First-principles data

| crystal | case | theory | remark | result |
|---|---|---|---|---|
| bare TiN(100) | reaction MoCl5 → MoCl4* + Cl* at a full inhibitor layer of benzoic acid (bound by PhCOOH → C7H5O2* + ½ H2; 5.6 per nm²), less one molecule per cell,, 1.78 nm² cell | r²SCAN+rVV10 | - | reacting Mo-Cl distance at the transition state 3.00 Å; reacting Cl-Ti distance at the transition state 2.41 Å |
| clean (100) surface of copper | reaction [C4H9S]* + MoCl5 → Cl* + [C4H9S]MoCl4 at a full inhibitor layer of butanethiol (bound by BuSH → C4H9S* + ½ H2; 5.9 per nm²), less one molecule per cell,, 1.01 nm² surface unit cell, gas-phase pressure of 10 Pa | transition-state theory on r²SCAN+rVV10 | not checked against measurements; from a constrained structure, not a true saddle; the adsorbed precursor is ionized, so this holds only at about one per cell; the reference layer relaxed to a lower form; the top may be a constrained point on the way into the layer; with estimated vibrations | common logarithm of the net per-site reaction rate in s⁻¹ at 250 °C, competition from other reactions ignored -4.4; common logarithm of the net per-site reaction rate in s⁻¹ at 400 °C, competition from other reactions ignored 0.8; common logarithm of the net per-site reaction rate in s⁻¹ at 550 °C, competition from other reactions ignored 3.7 |
| clean (110) surface of tungsten | reaction [Cl]* + Hf(NMe2)4 → NMe2* + [Cl]Hf(NMe2)3 (Hf(NMe2)4 = tetrakis(dimethylamido)hafnium) at a full inhibitor layer of dichlorodimethylsilane (bound by SiMe2Cl2 → SiC2H6* + 2 Cl*; 2.0 per nm²), 1.48 nm² surface unit cell, gas-phase pressure of 10 Pa | transition-state theory on rev-vdW-DF2//r²SCAN+rVV10 | not checked against measurements; from a constrained structure, not a true saddle; with estimated vibrations | common logarithm of the net per-site reaction rate in s⁻¹ at 150 °C, competition from other reactions ignored -9.5; common logarithm of the net per-site reaction rate in s⁻¹ at 250 °C, competition from other reactions ignored -9.0; common logarithm of the net per-site reaction rate in s⁻¹ at 350 °C, competition from other reactions ignored -8.6 |
| hydroxylated monoclinic HfO2(-111), with 2.3 terminal OH and 2.3 bridging OH per nm² | reaction O-[C3H9Si]* + HfCl4 → O-HfCl3* + [C3H9Si]Cl at a full inhibitor layer of (dimethylamino)trimethylsilane (bound by SiMe3(NMe2) + H* → SiC3H9* + C2H7N; 3.1 per nm²), less one molecule per cell,, 1.31 nm² cell | rev-vdW-DF2//r²SCAN+rVV10 | not checked against measurements; the reference layer relaxed to a lower form | E_TS relative to the separated reactants -0.68 eV; activation barrier from the adsorbed state 1.29 eV; energy change of reaction from isolated reactants to adsorbed products -1.42 eV; reaction energy between isolated reactants and isolated products -1.04 eV |
| amorphous SiO2 film surface with an areal OH density of 4.1/nm² | reaction Co(CO)3(NO) → Co(CO)2(NO)* + CO at a full inhibitor layer of (dimethylamino)trimethylsilane (bound by SiMe3(NMe2) + H* → SiC3H9* + C2H7N; 2.8 per nm²), less one molecule per cell,, simulation cell cross-section 1.45 nm² | r²SCAN+rVV10 | not checked against measurements; from a constrained structure, not a true saddle; one patch of a glass that a learned potential made; the slab has a lower form | E_TS relative to the separated reactants 1.12 eV; activation barrier from the adsorbed state 1.73 eV; ΔE_TS, inhibited minus uninhibited surface, each at its best site 0.23 eV |
| bare Ru(0001) | reaction C2H5S* → C2H5* + S* at a full inhibitor layer of diethyl disulfide (bound by Et2S2 → 2 C2H5S*; 2.5 per nm²), 1.57 nm² cell | transition-state theory on r²SCAN+rVV10 | this method missed its lab check on layers' densities and losses; with estimated vibrations | activation energy of the forward reaction from the local Arrhenius slope at 250 °C 0.55 eV; forward log10 A (A in s⁻¹, 250 °C) 13.2; base-10 logarithm of the forward rate constant in s⁻¹ at 250 °C 7.9; log10(r_fwd / s⁻¹) per site at 250 °C, reverse reaction neglected 7.9 |